Y$_4$Ag$_2$AuGa in R$\bar{3}$m was studied in r²SCAN, where its optical absorption per unit volume of a small spherical particle in water between 400 and 700 nm equals 20 μm²/μm³ and its optical absorption per unit volume of a small spherical particle in water between 700 and 1350 nm equals 9.2 μm²/μm³.
Within r²SCAN, HfIr2Cu in P4/mmm is found to have an optical absorption per unit volume of a small spherical particle in water between 400 and 700 nm of 9.4 μm²/μm³ and an optical absorption per unit volume of a small spherical particle in water between 700 and 1350 nm of 4.0 μm²/μm³.
Ca$_2$Zn$_6$Sn$_3$ in P$\bar{6}$2m was studied in r²SCAN, where its optical absorption per unit volume of a small spherical particle in water between 400 and 700 nm equals 7.9 μm²/μm³ and its optical absorption per unit volume of a small spherical particle in water between 700 and 1350 nm equals 3.8 μm²/μm³.
Within r²SCAN, Ba$_2$Au$_4$Zn$_3$Al in P$\bar{4}$m2 is found to have an optical absorption per unit volume of a small spherical particle in water between 400 and 700 nm of 20 μm²/μm³ and an optical absorption per unit volume of a small spherical particle in water between 700 and 1350 nm of 4.9 μm²/μm³.
Within r²SCAN, CeEu$_2$Si$_4$ in Immm is found to have an optical absorption per unit volume of a small spherical particle in water between 400 and 700 nm of 14 μm²/μm³ and an optical absorption per unit volume of a small spherical particle in water between 700 and 1350 nm of 6.8 μm²/μm³.
Within r²SCAN, Fe$_3$Al$_2$Si$_4$ in Cmcm is found to have an optical absorption per unit volume of a small spherical particle in water between 400 and 700 nm of 7.8 μm²/μm³ and an optical absorption per unit volume of a small spherical particle in water between 700 and 1350 nm of 4.6 μm²/μm³.
Zr$_2$S$_3$ in P2$_1$/m was studied in r²SCAN, where its optical absorption per unit volume of a small spherical particle in water between 400 and 700 nm equals 16 μm²/μm³ and its optical absorption per unit volume of a small spherical particle in water between 700 and 1350 nm equals 9.9 μm²/μm³.
Within r²SCAN, Sr3Mg2In in P-3m1 is found to have an optical absorption per unit volume of a small spherical particle in water between 400 and 700 nm of 31 μm²/μm³ and an optical absorption per unit volume of a small spherical particle in water between 700 and 1350 nm of 8.3 μm²/μm³.
La$_2$B$_3$C$_2$ in Cmmm was studied in r²SCAN, where its optical absorption per unit volume of a small spherical particle in water between 400 and 700 nm equals 17 μm²/μm³ and its optical absorption per unit volume of a small spherical particle in water between 700 and 1350 nm equals 10 μm²/μm³.
L10 Ni2FeGa in I4/mmm was studied in r²SCAN, where its optical absorption per unit volume of a small spherical particle in water between 400 and 700 nm equals 15 μm²/μm³ and its optical absorption per unit volume of a small spherical particle in water between 700 and 1350 nm equals 8.0 μm²/μm³.
Sc$_4$IrAl$_{12}$ in Im$\bar{3}$m was studied in r²SCAN, where its optical absorption per unit volume of a small spherical particle in water between 400 and 700 nm equals 13 μm²/μm³ and its optical absorption per unit volume of a small spherical particle in water between 700 and 1350 nm equals 4.4 μm²/μm³.
Sb$_2$Se in P2/m was studied in r²SCAN+rVV10, where its optical absorption per unit volume of a small spherical particle in water between 400 and 700 nm equals 8.1 μm²/μm³ and its optical absorption per unit volume of a small spherical particle in water between 700 and 1350 nm equals 2.7 μm²/μm³.